{"formula": "short-circuited W(110)/Hf0.5Zr0.5O2(001)/W(110) capacitor with a polar Pca2_1 film", "case": "8 cation planes thick, ordered alloy, bcc W strained to fit the film, abrupt single-domain model, polarization counted from cubic fluorite, with Mo in place of all the outermost cations and 1 O added for each outermost cation at its top interface", "xc": "LDA on r2SCAN+rVV10 geometries", "remark": "not checked against measurements; an energy is sensitive to spin", "energy difference between the polarities (polarized up minus down) [J/m²]": -1.16}
{"formula": "a shorted capacitor of polar (Pca21) Hf0.5Zr0.5O2 (001) between Mo(110) electrodes", "case": "8 cation planes thick, ordered alloy, bcc Mo strained to fit the film, abrupt single-domain model, polarization counted from cubic fluorite, with Mo in place of all the outermost cations and 1 O added for each outermost cation at its top interface", "xc": "PBEsol with a finer k-mesh on r2SCAN+rVV10 geometries", "remark": "not checked against measurements; an energy is sensitive to spin", "energy difference between the polarities (polarized up minus down) [J/m²]": -1.02}
{"formula": "ferroelectric o-phase (Pca21) Hf0.5Zr0.5O2 (001) layer between two grounded O-terminated RuO2 (100) contacts", "case": "8 cation planes thick, ordered alloy, rutile RuO2 strained to fit the film, abrupt single-domain model, polarization counted from cubic fluorite, with 1/2 N added for each outermost cation at its top interface", "xc": "PBEsol on r2SCAN+rVV10 geometries", "remark": "not checked against measurements; an energy is sensitive to spin", "energy difference between the polarities (polarized up minus down) [J/m²]": -0.55}
{"formula": "ferroelectric o-phase (Pca21) Hf0.5Zr0.5O2 (001) layer between two grounded O-terminated IrO2 (100) contacts", "case": "8 cation planes thick, ordered alloy, rutile IrO2 strained to fit the film, abrupt single-domain model, polarization counted from cubic fluorite, with 1/2 N added for each outermost cation at its top interface", "xc": "PBEsol with a finer k-mesh on r2SCAN+rVV10 geometries", "remark": "not checked against measurements; an electrode reconstructed", "energy difference between the polarities (polarized up minus down) [J/m²]": -0.24}
{"formula": "tetragonal PbZr0.5Ti0.5O3(001) thin film (space group P4mm) with iridium (001) top and bottom electrodes shorted together", "case": "16 cation planes thick, ending in (Zr,Ti)O2 below and PbO above, ordered alloy, fcc Ir strained to fit the film, abrupt single-domain model", "xc": "PBEsol on r2SCAN+rVV10 geometries", "remark": "not checked against measurements", "energy difference between the polarities (polarized up minus down) [J/m²]": -0.81}
{"formula": "short-circuited Ru(0001)/Hf0.5Zr0.5O2(111)/Ru(0001) capacitor with a polar Pca2_1 film", "case": "6 cation planes thick, ordered alloy, hcp Ru strained to fit the film, abrupt single-domain model, polarization counted from cubic fluorite, with V in place of all the outermost cations and 1/2 O added for each outermost cation at its top interface", "xc": "RPBE on r2SCAN+rVV10 geometries", "remark": "not checked against measurements", "energy difference between the polarities (polarized up minus down) [J/m²]": -0.37}
{"formula": "tetragonal PbZr0.5Ti0.5O3(001) thin film (space group P4mm) with gold (001) top and bottom electrodes shorted together", "case": "16 cation planes thick, ending in (Zr,Ti)O2 below and PbO above, ordered alloy, fcc Au strained to fit the film, abrupt single-domain model", "xc": "LDA on r2SCAN+rVV10 geometries", "remark": "not checked against measurements", "energy difference between the polarities (polarized up minus down) [J/m²]": -0.47}